Within HSE06 ΔSCF on r²SCAN geometries, a V(Cd)-H(i) pair in zinc blende cadmium telluride (charge -1, atom: Te with 1 H at 1.67 Å and 3 Cd at 2.91 Å, 1.7 Å from the defect) (remark: such values missed their lab check, which had only other elements) is found to have a Te 3d binding energy shift with respect to the pristine bulk of 0.69 eV.